Computed values

InGaP2 [P3m1], +1.2% biaxial strain in the (0001) plane by GFN1-xTB (tight binding) => V/N 25 Å³/atom
Ti₃VO₈ [C222, No. 21], -1% uniaxial strain parallel to [100] by PBE => magnetic moment per atom 0.1 Bohr magnetons per atom
Mn₂P₂O₇ [P2₁/c, No. 14], (001) biaxial strain, ε = -1.6% by RPBE (remark: not the ground state) => m_e* 3.57 m_e
SnSiGe₂O₈ [C2/c, No. 15] by LDA (remark: doubtful: it includes the strain energy of another functional's geometry) => energy difference ΔE with respect to the P1̄ ordered configuration 0.147 meV/atom